compound; space group; functional; formation energy with spin-orbit coupling [eV/atom]; states at Fermi level with spin-orbit coupling [per eV per atom]
CmRhIr; Imma; r2SCAN meta-GGA; -0.762; 0.58
CmPt2; Fd-3m, cubic; r2SCAN meta-GGA; -1.101; 0.35